Calculated properties

Formula, Space group, System, Method, Result
NaH, Fm-3m, -, r²SCAN, calculated electronic band gap 4.40 eV
PbSnSi3Ge5, "P1, #1", -, r2SCAN+rVV10, hole effective mass (harmonic mean over directions) 0.093 m0
Heusler SnAg2Li(110), "Fm-3m, #225", 9.3 Å slab, PBE+D2, density of electronic states g(E) within roughly 0.2 eV on either side of the Fermi level 0.286 states/eV per atom
TaSiAs, P4/nmm, "neutral O interstitial, 24-atom cell", LDA, density of electronic states g(E) within roughly 0.4 eV on either side of the Fermi level 0.260 states/eV per atom